First-principles data

SrZrTi2O7 (space group No. 5)
functional: DFT-PBEsol
formation energy per atom: -3.21 eV atom⁻¹

Ti3Co2Cu2 (space group No. 139), at 3 gigapascals
functional: rSCAN
density of states N(E) averaged over approximately E_F ± 0.2 eV: 0.681 states/eV per atom
spin polarization ratio near the Fermi energy: -26.28 %
largest local magnetic moment (spin contribution): 1.289 μB